Computed values

Formula; Symmetry; System; Theory; ΔEf [eV]
Mg3Al2Se6; R3; Al_{i}⁰, 33-atom supercell, referenced to the pure elements; PET-OMat-S (machine-learned potential); 1.71